DFT results

| Compound | Space group | Case | Functional | Remark | Result |
|---|---|---|---|---|---|
| the reaction Ni(CH3CH(CH2)CH3)Cl* + H* → NiCl* + CH3CH(CH3)CH3* on Al-terminated NiAl(100) | - | - | rev-vdW-DF2 | this method puts whole depositions too far uphill | reaction energy for separately adsorbed reactants and products 0.34 eV |
| amorphous Ga-Zn oxide (Ga:Zn = 1:2) | - | O atom (bonded to 3 Ga; 2.32 Å from the defect) at an O vacancy holding two H (charge 0; as two H on metals; the missing O was bonded to 2 Ga and 1 Zn; nearest metals Zn at 1.7 Å, Ga at 2.3 Å, Ga at 2.3 Å, Zn at 3.4 Å and Ga at 3.4 Å) | LAK on r2SCAN geometries | such values missed their lab check; a learned potential made the glass | ¹⁷O quadrupolar coupling constant C_Q 4.95 MHz |
| (10-10)-oriented β-Si3N4 with 4.5 NH2 and 4.5 NH surface species per nm² | - | band of the antisymmetric N-H stretch of NH2 bonded to Si (2 modes per cell) at the reacting site after the step N-H* + HfCl4 → N-HfCl3* + HCl, 1.3 nm² supercell | PBEsol | not checked against measurements; the product may have lower forms | I_IR per cell (E ⊥ surface) 0.2 km/mol |
| a-InGaZnO4 slab with a surface OH concentration of 6.9 per nm² | - | reaction O-H* + InEt3 → O-InEt2* + C2H6 (first ligand exchange), 1.16 nm² surface cell | r2SCAN+rVV10 | one patch of a glass that a learned potential made | slab HOMO energy vs. vacuum after reaction (any gas-phase product removed) -5.68 eV; slab ε_LUMO referenced to the vacuum level (after the step, any evolved gas removed) -3.84 eV; outward dipole moment change Δμ per cell after the reaction step, relative to the surface before it, excluding any gas-phase product 0.10 e Å |
| otherwise H-passivated C(111) diamond surface | - | reaction H2O(g) → OH* + H* (dissociative adsorption) at two neighbouring top atoms (bare C and bare C), surface cell area 0.88 nm² | transition-state theory on r2SCAN+rVV10 | this method missed its lab check on barriers; a spin crossing wasn't calculated; a structure isn't fully relaxed; its electronic state is in doubt | log10 of the reaction rate per free site in s⁻¹ from the gas at 1 Torr and 700 °C 2.3; log10 of the reaction rate per free site in s⁻¹ from the gas at 1 Torr and 900 °C 2.5; log10 of the reaction rate per free site in s⁻¹ from the gas at 1 Torr and 1100 °C 2.7 |
| an O vacancy near the interface of amorphous Al2O3 on amorphous InGa3Zn2O8 | - | 1.7 Å into the amorphous InGa3Zn2O8 from interface 2, total charge +2, reaction: H in the O vacancy + H on a nearby anion → the vacancy + H2 | r2SCAN | one path at one site in one model; may include a change elsewhere in the stack; the top is that of the reactants' approach, before the bond breaks; the reactants have a lower arrangement; not checked against measurements | forward barrier height 0.19 eV |
| CH2N(CH2)CH2 adsorbed on Al/Cu-terminated η2-CuAl(001) (axes b < c < a) | - | - | rev-vdW-DF2 | this method missed its lab check | ΔE_f (vs. CH4(g), NH3(g), H2(g)) 2.67 eV |
| amorphous LaAlO3 | - | reaction La-O + CH3OH → La-OCH3 + H-O of one molecule with one La-O bond, at one 2.79 Å bond picked for a low transition state, with the attacked La bonded to 6 O, and the leaving O to 4 La at angles of 87°, 127° and 130° to the bond | r2SCAN on r2SCAN+rVV10 geometries | the same calculation in r2SCAN+rVV10 missed its lab check on reaction energies; a learned potential made the glass; other bonds change too; the search is unsure in glasses with a metal; the molecule falls apart with no barrier; the attacked bond doesn't fully break | energy of reaction from the separated gas molecule and glass, negative when energetically favored -0.57 eV |
| zb-Cd0.75Hg0.25Te random alloy | - | - | r2SCAN | - | cell parameter a 6.562 Å; average Cd-Te nearest-neighbor distance 2.839 Å; average Hg-Te nearest-neighbor distance 2.847 Å |
| wurtzite AlN | P63mc | W on Al's site, charge +2, spin 1/2, about Cs symmetry, nucleus: Al with 4 N at 1.85 to 1.94 Å, 3.21 Å from the atom with the most spin, mean of 2 alike | PBEsol on HSE06 geometries | - | quadrupole coupling constant C_Q(²⁷Al) 7.27 MHz; Voronoi spin population of the atom 0.011 electrons |
| Si(110), with one F on each top Si atom | - | etch step (*Si)(*SiF)SiF2 + F2(g) → (*SiF)SiF3 + *SiF (F2 breaking the Si-Si back bond; once the site has reacted with 1 F2), 1.25 nm² cell | rev-vdW-DF2//r2SCAN+rVV10 | not checked against measurements | reaction energy ΔE_r (product relative to isolated reactants) -8.08 eV |
| gaseous Sc(acac)3 | - | from the crystal with space group Pbca, 8 formula units per primitive cell, hypothetical packing copied from the V analogue | rev-vdW-DF2 | - | lowest vibrational frequency in the harmonic approximation 13 cm⁻¹ |